Compound	Space group	Case	Functional	Result	measured
La2CuAu3	Imm2	-	r2SCAN meta-GGA	D_calc 10.97 g/cm3; energy above the convex hull of competing phases -1 meV atom⁻¹; energy of cohesion 4.42 eV per atom; DOS at the Fermi level 0.63 per eV per atom	-
NiSc2HfO6	R3	-	r2SCAN+U	D_calc 6.11 g/cm3	-
RbNi₂AlO₆	R-3, No. 148	-	r2SCAN+U	D_calc 3.97 g/cm3; energy above the convex hull of competing phases -10 meV atom⁻¹	-
KBiTeS	P2₁/c, No. 14	-	r2SCAN+rVV10	D_calc 5.27 g/cm3; energy above the convex hull of competing phases 48 meV atom⁻¹; energy of cohesion 3.05 eV per atom	-
Tl2CN2	I4/mmm	-	r2SCAN+rVV10	D_calc 7.45 g/cm3; energy of cohesion 4.16 eV per atom; DOS at the Fermi level 0.18 per eV per atom	-
Mg₂FeTi₃N₆	Imma, No. 74	-	r2SCAN meta-GGA	D_calc 4.79 g/cm3; energy above the convex hull of competing phases 48 meV atom⁻¹; energy of cohesion 5.59 eV per atom; DOS at the Fermi level 0.17 per eV per atom	-
Ca₂ZnSn	Fm-3m, No. 225	-	r2SCAN meta-GGA	D_calc 4.13 g/cm3; energy above the convex hull of competing phases 65 meV atom⁻¹; energy of cohesion 2.78 eV per atom; DOS at the Fermi level 0.18 per eV per atom	-
Li₂OsSi	I4/mmm, No. 139	-	r2SCAN meta-GGA	D_calc 6.08 g/cm3; energy above the convex hull of competing phases 144 meV atom⁻¹; energy of cohesion 4.17 eV per atom; DOS at the Fermi level 0.24 per eV per atom	-
Lu₁₅UW₇SbO₄₈	P1, No. 1	-	r2SCANh	D_calc 9.64 g/cm3; energy above the convex hull of competing phases 33 meV atom⁻¹	-
TiVAl₂	I4/mmm, No. 139	-	r2SCAN meta-GGA	D_calc 4.15 g/cm3; energy above the convex hull of competing phases 23 meV atom⁻¹; energy of cohesion 4.51 eV per atom; DOS at the Fermi level 0.45 per eV per atom	-
ordered ZrGe₀.₁₂₅Si₀.₈₇₅	Pm, No. 6	-	DFT (PBEsol)	D_calc 5.96 g/cm3; energy above the convex hull of competing phases 4 meV atom⁻¹; DOS at the Fermi level 0.22 per eV per atom	-
NaSr₂La₅Zn₁₆Al₈	P4/mmm, No. 123	-	r2SCAN+rVV10	D_calc 5.31 g/cm3; energy above the convex hull of competing phases 21 meV atom⁻¹; energy of cohesion 2.99 eV per atom; DOS at the Fermi level 0.43 per eV per atom	-
CdP₂H	C222₁, No. 20	-	r2SCAN meta-GGA	D_calc 3.56 g/cm3; energy of cohesion 2.65 eV per atom	-
LiAsTeO₆	P4₂nm, No. 102	-	r2SCAN+rVV10	D_calc 5.81 g/cm3; energy of cohesion 4.11 eV per atom	-
BaY₅Sb₂Te₄	P4/mmm, No. 123	-	r2SCAN meta-GGA	D_calc 5.85 g/cm3; energy above the convex hull of competing phases 90 meV atom⁻¹; energy of cohesion 4.60 eV per atom; DOS at the Fermi level 0.39 per eV per atom	-
IrCu2Zn5	P4/mmm	-	r2SCAN meta-GGA	D_calc 10.28 g/cm3; energy above the convex hull of competing phases 40 meV atom⁻¹; energy of cohesion 2.95 eV per atom; DOS at the Fermi level 0.34 per eV per atom	-
Cd₁₆Zn₁₅InNTe₃₁	Cm, No. 8	-	HSEsol	D_calc 5.88 g/cm3; energy above the convex hull of competing phases 33 meV atom⁻¹	-
BePtBr₆	P1, No. 1	-	r2SCAN meta-GGA	D_calc 4.71 g/cm3; energy of cohesion 2.81 eV per atom	-
ThRh₂As	Pna2₁, No. 33	-	r2SCAN+rVV10	D_calc 11.61 g/cm3; energy of cohesion 6.27 eV per atom; DOS at the Fermi level 0.464 per eV per atom	-
Sn2(BF4)F3	P213	-	r2SCAN+rVV10	D_calc 3.81 g/cm3; energy above the convex hull of competing phases 25 meV atom⁻¹; energy of cohesion 4.65 eV per atom	-
Ni₄PtB₂S	I4/mcm, No. 140	-	r2SCAN meta-GGA	D_calc 9.76 g/cm3; energy above the convex hull of competing phases 289 meV atom⁻¹; energy of cohesion 5.02 eV per atom; DOS at the Fermi level 0.67 per eV per atom	-
Ba₅P₃	R-3m, No. 166	spin-unpolarized	r2SCAN+rVV10	D_calc 3.53 g/cm3; energy of cohesion 3.75 eV per atom; DOS at the Fermi level 0.72 per eV per atom	-
Ta₃W₃Re₂C₅N₃	Pmm2, No. 25	-	r2SCAN meta-GGA	D_calc 15.61 g/cm3; energy above the convex hull of competing phases 77 meV atom⁻¹; energy of cohesion 7.72 eV per atom; DOS at the Fermi level 0.21 per eV per atom	-
Hf2NbC2N	P-3m1	no spin	r2SCAN meta-GGA	D_calc 11.44 g/cm3; energy of cohesion 7.80 eV per atom; DOS at the Fermi level 0.192 per eV per atom	-
Li₂CdTe₂	P3m1, No. 156	-	r2SCAN+rVV10	D_calc 4.85 g/cm3; energy above the convex hull of competing phases 31 meV atom⁻¹; energy of cohesion 2.80 eV per atom	-
CeSn₃O₈	P2/c, No. 13	-	r2SCAN meta-GGA	D_calc 6.89 g/cm3; energy above the convex hull of competing phases 45 meV atom⁻¹; energy of cohesion 5.33 eV per atom	-
Al₈C₃N₄	R-3m, No. 166	spin-unpolarized	r2SCAN meta-GGA	D_calc 3.11 g/cm3; energy of cohesion 5.63 eV per atom	-
Ag₂HgSnTeS₃	Cm, No. 8	-	r2SCAN+rVV10	D_calc 6.05 g/cm3; energy above the convex hull of competing phases 49 meV atom⁻¹; energy of cohesion 3.03 eV per atom	-
LuTaO₄	I4₁/a, No. 88	-	r2SCAN+U	D_calc 9.81 g/cm3; energy above the convex hull of competing phases 14 meV atom⁻¹	LuTaO4 (phase not stated): density = 9.75 g/cm³
Co₃₅BO₃₅N	Pm, No. 6	-	r2SCAN+U	D_calc 5.23 g/cm3	-
Ba₂Mg₄Pt₂Cu₇	R-3m, No. 166	-	r2SCAN meta-GGA	D_calc 6.95 g/cm3; energy above the convex hull of competing phases 71 meV atom⁻¹; energy of cohesion 3.58 eV per atom; DOS at the Fermi level 0.31 per eV per atom	-
Fe₃Co₂Ge₃	P6₃/mcm, No. 193	-	r2SCAN meta-GGA	D_calc 8.49 g/cm3; energy above the convex hull of competing phases 183 meV atom⁻¹; energy of cohesion 4.32 eV per atom; DOS at the Fermi level 0.58 per eV per atom	-